Computed values

* wurtzite zinc(II) oxide (P6_3mc, No. 186), (Ag_{Zn}–N_{O}) defect complex, charge -1, spin 1/2, about C3v symmetry, nucleus: Zn with 1 N at 1.92 Å and 3 O at 1.99 to 2.02 Å, 1.92 Å from the atom with the most spin, mean of 3 alike: DD-PBE0 on HSE06 geometries eQV_zz/h (⁶⁷Zn) -19.5 MHz, site spin magnetisation (Voronoi-cell integration) 0.011 electrons